Calculated properties

Task: estimate the B2GP-PLYP-D3(BJ)//ωB97X-D3(BJ) result for gaseous GaMe(nPr) (name: methyl(propyl)gallium) (remark: not checked against measurements).
Answer: ionization energy without geometry relaxation 6.75 eV, adiabatic ionization potential 5.70 eV, VEA 0.52 eV, electron affinity E(optimized neutral) − E(optimized anion) 0.98 eV and vertical detachment energy (VDE) of the anion 1.27 eV

Q: What does ωB97M-V//ωB97X-D3(BJ) give for gaseous ZnF2 (name: zinc difluoride)?
A: The ionization energy without geometry relaxation is 13.68 eV.

Task: estimate the B2GP-PLYP-D3(BJ)//ωB97X-D3(BJ) result for gaseous TaCl5(NMe3) (name: pentachloro(trimethylamine)tantalum) (remark: not checked against measurements).
Answer: ionization energy without geometry relaxation 10.42 eV, adiabatic ionization energy (AIE) with the cation as a loose complex of fragments 8.50 eV, VEA 1.83 eV, electron affinity E(optimized neutral) − E(optimized anion) 2.15 eV and vertical detachment energy (VDE) of the anion 2.39 eV

Q: What does ωB97M-V//ωB97X-D3(BJ) give for gaseous Mo(C6H6)2 (name: bis(benzene)molybdenum) (remark: not checked against measurements)?
A: The ionization energy without geometry relaxation is 5.25 eV and the adiabatic ionization potential is 5.28 eV.